DFT results

* AlN (wurtzite), Ga content 4.17% and Y content 4.17% of cation sites, zero stress, one Al₄₄Ga₂Y₂N₄₈ special quasirandom structure (SQS), single-domain: DFT-LDA (remark: not checked against measurements) elastic stiffness C11 368 GPa, elastic stiffness C12 144 GPa, elastic stiffness C13 117 GPa, elastic stiffness C33 345 GPa, elastic stiffness C44 107 GPa
* polar orthorhombic (Pca21) ZrO2 with Ba on 3.12% of the cation sites and compensating vacancies on 1.56% of the O sites, (111) film at +1% biaxial strain, one quasi-random Zr31BaO63 cell, single domain, axis 1 the long one and 3 along the polarization as counted from fluorite: GGA-PBEsol (remark: not checked against measurements) elastic stiffness C11 317 GPa, elastic stiffness C22 335 GPa, elastic stiffness C33 339 GPa, elastic stiffness C23 111 GPa, elastic stiffness C13 95 GPa, elastic stiffness C12 119 GPa
* AlN (wurtzite), B content 12.5% and Y content 12.5% of cation sites, zero stress, one Al₃₆B₆Y₆N₄₈ special quasirandom structure (SQS), single-domain: r²SCAN (remark: not checked against measurements) elastic stiffness C11 293 GPa, elastic stiffness C12 125 GPa, elastic stiffness C13 119 GPa, elastic stiffness C33 279 GPa, elastic stiffness C44 89 GPa
* wurtzite AlN with Zn on 12.5% of the cation sites and Mo on 4.17% of the cation sites, stress-free, one quasi-random Al40Zn6Mo2N48 cell, single domain: r²SCAN+rVV10 (remark: not checked against measurements; the gap is narrow, which makes responses unsure) elastic stiffness C11 363 GPa, elastic stiffness C12 138 GPa, elastic stiffness C13 109 GPa, elastic stiffness C33 324 GPa, elastic stiffness C44 103 GPa
* wurtzite GaN with Sc on 50% of the cation sites, (0001) film at -3% biaxial strain, one quasi-random Ga24Sc24N48 cell, single domain: r²SCAN (remark: not checked against measurements) elastic stiffness C11 281 GPa, elastic stiffness C12 157 GPa, elastic stiffness C13 134 GPa, elastic stiffness C33 239 GPa, elastic stiffness C44 61 GPa
* GaN (wurtzite), Mg content 25% and Ti content 25% of cation sites, zero stress, one Ga₂₄Mg₁₂Ti₁₂N₄₈ special quasirandom structure (SQS), single-domain: GGA-PBEsol (remark: not checked against measurements) elastic stiffness C11 265 GPa, elastic stiffness C12 126 GPa, elastic stiffness C13 111 GPa, elastic stiffness C33 232 GPa, elastic stiffness C44 72 GPa
* AlN (wurtzite), Be content 4.17% and Sn content 4.17% of cation sites, zero stress, one Al₄₄Be₂Sn₂N₄₈ special quasirandom structure (SQS), single-domain: r²SCAN (remark: not checked against measurements) elastic stiffness C11 395 GPa, elastic stiffness C12 134 GPa, elastic stiffness C13 104 GPa, elastic stiffness C33 375 GPa, elastic stiffness C44 119 GPa
* GaN (wurtzite), Li content 2.08% and Hf content 4.17% of cation sites, zero stress, one Ga₄₅Hf₂LiN₄₈ special quasirandom structure (SQS), single-domain: GGA-PBEsol (remark: not checked against measurements) elastic stiffness C11 323 GPa, elastic stiffness C12 126 GPa, elastic stiffness C13 97 GPa, elastic stiffness C33 344 GPa, elastic stiffness C44 85 GPa